Simulation summary

Formula & Space group & Method & Result \\
\hline
Mo3AuN & Pm-3m & r²SCAN & imaginary part of the interband dielectric function at 0.5 eV 61; imaginary part of the interband dielectric function at 0.75 eV 51; imaginary part of the interband dielectric function at 1 eV 51; imaginary part of the interband dielectric function at 1.25 eV 41; imaginary part of the interband dielectric function at 1.5 eV 32; imaginary part of the interband dielectric function at 2 eV 25 \\
Ba$_2$Pd$_6$InAs & R-3m & r²SCAN & imaginary part of the interband dielectric function at 3 eV 8.5; imaginary part of the interband dielectric function at 5 eV 4.6 \\